Within HSE06, a Si atom (bonded to 1 H at 1.74 Å and 3 C at 1.81 to 1.86 Å; bonded to the added H; 1.4 Å into the 4H-SiC from the interface) at interstitial H (charge +1; 2.9 Å into the 4H-SiC from the interface) in a stack of SiO2/4H-SiC(1-100) (remark: one small model of the interface) is found to have a q_Si (IAO, ground state) of 1.16 e.